DFT results

Formula	Space group	Functional	Heat of formation [eV per atom]
ZnAs	Pbca	SCAN	-0.2
full-Heusler Ni2NbGa	-	r²SCAN-L	-0.3